{"compound": "adsorbed H atom on the Si-terminated (011) surface of PtSi (cell axes b < a < c) carrying 6.3 preadsorbed Cl per nm²", "system": "A = 1.58 nm²", "method": "rev-vdW-DF2", "remark": "the surface itself rearranges", "shortest adsorbate-to-substrate H–Pt bond distance [Å]": 1.61}
{"compound": "the aqueous cleavage of the Sn-O bond of Sn(OH)3-OSn(OH)3 (a cluster model of SnO2) by H3PO4", "system": "2 further explicit waters, etchant at 1 mol/L, a path on which the metal first binds the new group", "method": "ωB97M-V/SMD//B3LYP-D4", "remark": "this method missed its lab check; no saddle was found, so a constrained structure stands in for it; includes the metal's uptake of water; the metal may hold too few waters; forms with a further bridge, which can be much lower, were left out", "electronic energy of the second transition state (formation of the Sn–O bond) with respect to the isolated reactants [kJ mol⁻¹]": -170.7, "electronic energy of the third saddle point (Sn-O breaking) relative to the separated-reactant limit [kJ mol⁻¹]": -138.3}
{"compound": "OH-covered monoclinic HfO₂(-111) (2.3 terminal OH nm⁻², 2.3 bridging OH nm⁻²)", "system": "band of the bend of OH bonded to two Hf (the 2nd highest in wavenumber of 4 such; 2 modes per cell) at the reacting site after the step (O)2HfCl2* + H2O → (O)2HfCl(OH)* + HCl (earlier: HfCl4 binds at O-H and loses Cl as HCl, then the grafted group loses Cl as HCl to another O-H), simulation cell of 1.3 nm²", "method": "r2SCAN+rVV10", "remark": "not checked against measurements; the product may have lower forms", "out-of-plane IR intensity per cell [km/mol]": 65}
{"compound": "amorphous In-Ga-Zn oxide (In:Ga:Zn = 1:2:1)", "system": "Ga atom (bonded to 4 O at 1.82 to 1.89 Å), defect-free, quenched sample 5", "method": "LAK on r2SCAN geometries", "remark": "such values missed their lab check; a learned potential made the glass", "NQCC C_Q for Ga-71 [MHz]": 19.6}